[r2SCAN meta-GGA] intermetallic CrAu14Al (Amm2): mean Bader charge (Cr) = 1.02 e, mean Bader charge (Au) = -0.21 e, mean Bader charge (Al) = 1.97 e